Calculated properties

According to SevenNet-l3i5 (machine-learned potential), MnFeZn4 in P4/mmm, tetragonal has a volume of 14.0 Å^3/atom. According to GGA-PBEsol, Ti2HfZn in I4/mmm has a mean ρ_0 × λ over crystal directions of 23.99 10⁻¹⁶ Ω m², a basal-plane ρλ of 22.18 10⁻¹⁶ Ω m², a ρ_0λ along c of 28.66 10⁻¹⁶ Ω m², a Poisson's ratio (Hill) of 0.307, a v_L (polycrystal) of 4.679 km/s and a polycrystalline transverse sound velocity of 2.471 km/s. At the BEEF-vdW level, Be3CdS3Se in R3m shows an enthalpy of formation of -0.80 eV per atom. According to LAK, Ba3CaBe2N4 in Amm2, orthorhombic has a volume of 19.7 Å^3/atom. According to PBEsol+D3(BJ), Ca2MgS3 in P-3m1, trigonal has an enthalpy of formation of -2.22 eV per atom. At the r²SCAN+D3(BJ) level, ScTiNO2 in I2_12_12_1, orthorhombic shows a volume of 10.6 Å^3/atom. According to HSE, TiV2CN2 in P3m1, trigonal (remark: doubtful: the cells may be in different spin or electronic states, so their differences needn't come from the stated change) has an electronic density of states near the Fermi level (within about 0.2 eV) of 0.194 states/eV per atom. At the GGA-PBEsol level, RhPtNi2Ge2 in P4mm, tetragonal shows a bulk modulus B of 215 GPa. According to r²SCAN, VIrSb in F-43m (at 2.5 GPa) (remark: without LO-TO splitting) has a top zone-centre optical mode of 219 1/cm. At the Stillinger-Weber (force field) level, wurtzite CdSe ((10-10) in-plane biaxial strain of +2%) shows a strain energy per atom of 7.247 meV/atom and a mean in-plane normal stress in the tension-positive convention of 2.041 GPa. According to GGA-PBEsol, Al5AsSb4 in Imm2 has an electron effective mass of 0.37 m_0. At the HSE level, Ti2MoSn in P4/mmm, tetragonal shows a lowest zone-center optical phonon frequency (negative if imaginary) of 145.2 1/cm.